Simulation summary

PBEsol ΔSCF on r2SCAN+rVV10 geometries gives a surface Cu atom (bonded to 8 Cu, and to 2 C of the adsorbate; 0.1 Å above the adsorbate-free surface's top heavy atom; one of 2 alike) beside reacted MgCp2 (split into C5H5Mg (on Cu) and C5H5 (on Cu)) on bare Cu(100) (coverage 0.99 per nm²) (remark: its lab check passed, but had no case like this; other products may be lower) a Cu 2p3/2 binding energy (referenced to the Fermi level, calibrated to one measured line) of 932.65 eV and a XPS chemical shift of Cu 2p3/2 from the substrate component of -0.16 eV. PBEsol ΔSCF on r2SCAN+rVV10 geometries gives a surface Cu atom (bonded to 2 O; 0.9 Å below the adsorbate-free surface's top heavy atom; one of 2 alike) beside reacted trisilylamine (split into H8NSi3 (on Cu and O) and H (on Cu)) on Cu2O(111) (clean surface) (at a coverage of 0.81/nm²) (remark: its lab check passed, but had no case like this; another termination may be more stable; the surface is metastable, as it has a lower form; its calibration, in a metal, may not carry over; other products may be lower; less sure for a transition metal in a compound) a BE(Cu 2p3/2) relative to E_vac of the surface prior to adsorption (single-line experimental calibration) of 937.61 eV.